Within a mean-field microkinetic model on RPBE//rev-vdW-DF2 (worse than guessing on published processes), thermal ALD of PtSi on Si-terminated PtSi(011) (axes b < a < c) from Pt(CH3)2(cod), then SiH2Cl2 (doses: 10 Pa for 2 s then 100 Pa for 10 s, with 5 s purges, cod: 1,5-cyclooctadiene) (remark: this model missed its lab check; growth from the precursor alone may be false; the model has no sink for the precursor's carbon, so any that stays limits growth; some by-products' volatility is assumed; saturation is unsure, as dense layers rebuild the surface; no growth of PtSi, with solid C favoured; that may be false, as this functional puts deposition too far uphill; not yet steady) is found to have a net number of Pt atoms deposited per unit area per cycle at 200 °C of 0.00 atoms/nm², a net number of Si atoms deposited per unit area per cycle at 200 °C of 0.00 atoms/nm², a net number of Pt atoms deposited per unit area per cycle at 300 °C of 0.0059 atoms/nm² and a net number of Si atoms deposited per unit area per cycle at 300 °C of 0.0079 atoms/nm².